DFT results

crystal	symmetry	theory	remark	energy of formation [eV/atom]
NiCu5Sn2	Amm2	vdW-DF-cx	doubtful: it includes the strain energy of another functional's geometry	-0.01
In4BAs5	Imm2	SevenNet-l3i5 (machine-learned potential)	-	-0.08
BaSrWAlO6	F-43m, No. 216	HSE06	-	-2.70
HfZrSn2Te8	I-4m2, No. 119	rev-vdW-DF2	-	-0.22
V4GaAlN2	P-6m2, No. 187	PET-MAD-S 1.6 (machine-learned potential)	-	-0.89
FeGa2Te4	P-42m, No. 111	optB88-vdW	not the ground state; doubtful: it includes the strain energy of another functional's geometry	-0.16
BiTaO4	Cm	r2SCAN	-	-2.34
AgInSeTe	I212121, No. 24	LDA	doubtful: it includes the strain energy of another functional's geometry	-0.24
Ti3S2Se4	P3m1, No. 156	optB88-vdW	doubtful: it includes the strain energy of another functional's geometry	-1.29
HfNbTa2Ge2	Cmcm, No. 63	GAM	-	-0.41
RbYIn2Br6	R3, No. 146	r2SCAN	-	-1.67
ordered Sn0.8Ge0.1Si0.1	I-4, No. 82	r2SCAN	-	0.04